Simulation summary

amorphous mixed oxide of indium, gallium and zinc in the atomic proportions 2:1:1, Ga atom (bonded to 4 O; 3.70 Å from the defect) at interstitial H (charge +1; as a hydroxyl; nearest metals Ga at 2.4 Å, In at 2.5 Å, Zn at 2.6 Å, In at 2.6 Å and Zn at 3.0 Å) by DFT-r2SCAN (remark: such values missed their lab check; a learned potential made the glass) → ⁷¹Ga NMR quadrupolar coupling parameter C_Q 17.4 MHz, quadrupole asymmetry parameter η 0.22
Nb2B3 [Cmcm] by DFT-HSE06 (remark: not checked against measurements) → specific Sharvin conductance, (001) plane 0.797 ×10¹⁵ S/m², specific Sharvin conductance, (100) plane 0.707 ×10¹⁵ S/m², specific Sharvin conductance, (010) plane 0.549 ×10¹⁵ S/m², specific Sharvin conductance, (110) plane 0.704 ×10¹⁵ S/m², specific Sharvin conductance, (101) plane 0.726 ×10¹⁵ S/m², specific Sharvin conductance, (011) plane 0.794 ×10¹⁵ S/m²
isolated neutral I–Hf atom pair, lowest-energy state found, with respect to the isolated atoms by scalar-relativistic PBE0 (remark: not checked against measurements; lacks spin-orbit coupling, which matters here) → interaction potential at an internuclear distance of 1.1 Å 196.1 eV, interaction potential at an internuclear distance of 1.2 Å 130.9 eV, interaction potential at an internuclear distance of 1.3 Å 88.39 eV, interaction potential at an internuclear distance of 1.4 Å 59.99 eV, interaction potential at an internuclear distance of 1.5 Å 40.45 eV, interaction potential at an internuclear distance of 1.6 Å 26.90 eV
SeEt2 adsorbed on α-cristobalite SiO2(101) with 4.9 single silanols per nm², coverage 0.61 × 10¹⁴ cm⁻², molecular state by ωB97M-V//r²SCAN+rVV10 (remark: the same calculation in r2SCAN+rVV10 missed its lab check) → Ead (negative values indicate attraction to the surface) -0.70 eV
amorphous mixed oxide of indium, gallium and zinc in the atomic proportions 4:2:3, H atom (neighbours In at 2.00 Å (which has 4 O), In at 2.01 Å (5 O), In at 2.32 Å (4 O); nearest O at 2.64 and 2.70 Å) at interstitial H (charge -1; as H on metal; nearest metals In at 2.0 Å, In at 2.0 Å, In at 2.3 Å, Zn at 3.0 Å and Zn at 3.0 Å) by HSE06 on r²SCAN geometries (remark: such values missed their lab check, which had only other elements; a learned potential made the glass; usually not the lowest form at this charge; includes a lasting rearrangement of the glass) → nuclear quadrupole coupling constant C_Q of ²H 0.040 MHz, quadrupole asymmetry parameter η 0.62
(2×2) phase of fcc-site O on Ir(111) at 1/4 ML coverage, O atom (in OH; bonded to H, and to Ir of the surface) of reacted EtCOOH (split into C3H5O (on Ir and O) and OH (on Ir)), coverage = 0.98/nm2 by RPBE ΔSCF on r²SCAN+rVV10 geometries (remark: its lab check passed, but had no case like this; other products may be lower) → Fermi-referenced O 1s XPS binding energy calibrated to a single measured peak 529.69 eV
an As dangling bond (backed by two Ga and one As) near the interface of Al2O3 on As-terminated GaAs(001), 1.6 Å into the GaAs from interface 2, the lower As-terminated (001) face of GaAs against Al2O3, total charge 0, reaction: As-H → bare As + H in a nearby bond by RPBE (remark: one path at one site in one model; the bonds that change differ from those named; not checked against measurements) → EFS − EIS -0.40 eV
monoclinic HfO2 [P2_1/c], native Hf interstitial, M_tot = 0 μ_B at q = +2, M_tot = 1 μ_B at q = +1 by DD-r²SCAN → configuration-coordinate difference ΔQ between the q = +2 and q = +1 equilibrium geometries 2.53 amu^½ Å, peak atomic displacement for the +2/+1 charge-state pair 0.13 Å
an isolated pair of neutral Ru atoms, lowest electronic state found, spin-unrestricted by scalar-relativistic r²SCAN → excess of α over β electrons at an interatomic distance of 0.8 Å 4, excess of α over β electrons at an interatomic distance of 0.9 Å 4, excess of α over β electrons at an interatomic distance of 1 Å 4, excess of α over β electrons at an interatomic distance of 1.1 Å 2, excess of α over β electrons at an interatomic distance of 1.2 Å 2, excess of α over β electrons at an interatomic distance of 1.3 Å 0.00
3-layer stack of GaS in AbbA CaaC AbbA stacking, site letters run upward through the stack, cations lowercase and anions uppercase by rev-vdW-DF2 with spin-orbit coupling (remark: not checked against measurements) → valence band edge vs. the vacuum level above the top surface (at 0.13 of the way along Γ→K) -6.000 eV, proportion of the valence-band-edge state localised in layer 1 from the bottom 25 %, proportion of the valence-band-edge state localised in layer 2 from the bottom 51 %, proportion of the valence-band-edge state localised in layer 3 from the bottom 25 %, conduction band edge at Γ with respect to the vacuum level above the slab -4.150 eV, share of the CBM partial charge density in layer 1 from the bottom 30 %
2H-MoSe2 [P63/mmc], Ga on Mo's site by r²SCAN+rVV10 with HSE06 band edges (remark: a charge may not be stable; this method missed its lab check) → lowest stable defect charge state -3 e
coherent interface of Cu(111) with two sheets of h-BN, coincidence-site match of 1:1 surface cells, θ = 0°, BN strain 0.7%, 0.7% by DFT-r2SCAN (remark: not checked against measurements; an idealized interface) → W_sep, cleavage plane in Cu behind its interfacial layer 2.74 J/m^2